Simulation summary

The reaction O-H* + AlEt3 → O-AlEt2* + C2H6 (AlEt3 = triethylaluminium) on methylated amorphous SiO₂ with 2.8 Si-CH₃/nm² and 1.4 OH/nm² (model of SiOCH) (lateral cell area: 1.45 nm²) was studied in ωB97M-V//r2SCAN+rVV10 with a CCSD(T) cluster correction (remark: r2SCAN+rVV10 missed its lab check on barriers; one patch of a glass that a learned potential made; the slab may have a lower form), where its transition-state energy referenced to the reactants at infinite separation equals -0.69 eV.